compound  space group  theory  result
BaMnRhP2  I-4m2, No. 119  r²SCAN+rVV10  density of states within about 0.2 eV of the Fermi level 0.502 states/eV per atom
Sc4SnB2Se  P-6m2, No. 187  r²SCAN+SOC  density of states within about 0.2 eV of the Fermi level 0.624 states/eV per atom
δ-Pd2Al3  P-3m1  r2SCAN  density of states within about 0.2 eV of the Fermi level 0.215 states/eV per atom
TaZn3  P4/mmm, No. 123  PBEsol  density of states within about 0.2 eV of the Fermi level 0.259 states/eV per atom; shear modulus (Hill average) 63.01 GPa; Young's modulus (Hill average) 163.3 GPa; elastic constant C11 228.4 GPa; elastic constant C12 85.31 GPa; elastic constant C13 108.8 GPa